Simulation summary

| crystal | symmetry | theory | unit cell dimension a [Å] | b-axis length [Å] | unit-cell parameter c [Å] | interaxial angle β [°] |
|---|---|---|---|---|---|---|
| Ba₂V₂Te₂O₁₁ | P2₁/m | rev-vdW-DF2 | 7.486 | 7.682 | 9.581 | 93.61 |